Compound; Case; Functional; Length of the Ru–H bond [Å]; Shortest Ru–Ru bond [Å]; Longest Ru-Ru bond distance [Å]; Surface–adsorbate Ru–C bond length [Å]
(0001) face of ruthenium with 25% of its hcp hollows filled by oxygen in a 2×2 superstructure; "surface Ru atom (bonded to H and 9 Ru, and to C of the adsorbate; 1.2 Å below the adsorbate-free surface's top heavy atom) beside intact adsorbed (benzene)(1,3-cyclohexadiene)ruthenium, at a coverage of 0.99/nm²"; r²SCAN+rVV10; 1.91; 2.58; 2.73; 2.40